{"formula": "silicon vacancy (V_Si) in the vicinity of the Si(111)-SiO2 interface", "case": "1.9 Å from interface 1 into the Si, bonded to 4 Si atoms", "xc": "HSE06", "remark": "one site in one model; a metastable level; a nearby site is lower; a lower state of another sort isn't counted; the carrier is trapped on other atoms nearby; this method missed its lab check", "E(-1/-2) − EV, with EV of Si [eV]": 0.98, "thermodynamic transition level (-1/-2), energy below the conduction band minimum of Si [eV]": 0.15, "thermodynamic transition level ε(-1/-2) relative to the valence band maximum of amorphous SiO2 [eV]": 4.48, "conduction band minimum of amorphous SiO2 minus the (-1/-2) charge transition level [eV]": 2.99}